First-principles data

compound & case & functional & remark & length of the shortest silicon–cobalt bond [angstrom] & longest Si–Co bond [angstrom] & min. Si-Si bond distance [angstrom] & largest bond length d(Si–Si) [angstrom] & Si–O(ads) bond length [angstrom] \\
\hline
clean Si-Co-Si trilayer-terminated CoSi$_2$(111) & surface Si atom (bonded to 3 Co and 2 Si, and to O of the adsorbate; 0.2 Å below the adsorbate-free surface's top heavy atom) beside intact adsorbed CF3COOH, surface coverage 0.91 nm⁻² & r2SCAN+rVV10 & at best metastable, as a reacted form is lower & 2.30 & 2.41 & 2.49 & 2.51 & 1.73 \\